Simulation summary

We ran r2SCAN meta-GGA on the V_Mo–F complex in MoC in P-6m2 (F in V_Mo (5 Mo, 4 C nearby), displaced host C, solution energy with vacancy formation, F from HF, H2 released, μ_Mo = elemental Mo) (remark: not checked against measurements) and found that its heat of solution without zero-point correction is 6.84 eV and its solution energy E_sol including zero-point energy is 6.79 eV.

When Ar bound to a monovacancy in Al in Fm-3m (nearest neighbors of Ar: 12 Al) is calculated with r2SCAN meta-GGA, the smallest ħω of the three localized Ar modes in a rigid host lattice is 21 meV, the ħω_2 of Ar in the frozen host (ω1 ≤ ω2 ≤ ω3) is 21 meV and the highest vibrational mode energy ħω of Ar (host atoms fixed) is 21 meV.

We ran r2SCAN+rVV10 on the reaction Si-N + HCl → Si-Cl + H-N of one molecule with one Si-N bond in amorphous Si2N2O (lowest found in a search over such bonds) (remark: barely checked against measurements; a learned potential made the glass; probably about 0.2 eV too low, to judge by coupled cluster on molecules; the molecule may have easier ways to react; the attacked bond doesn't fully break) and found that its saddle-point energy (isolated molecule + pristine glass taken as zero) is 0.37 eV.

We ran DD-PBE0 on HSE06 geometries on a H_i-Ca_Ga pair in alpha-GaN (charge +1, spin 1/2, about C1 symmetry, nucleus: N with 4 Ga at 1.92 to 1.96 Å, 2.92 Å from the atom with the most spin) and found that its isotropic hyperfine parameter A_iso of ¹⁴N is 2.84 MHz, its axial part b of the ¹⁴N hyperfine interaction (A∥ = a_iso + 2b) is 4.07 MHz, its ¹⁴N nuclear quadrupole coupling constant is 0.41 MHz and its Voronoi spin population of the atom is 0.073 electrons.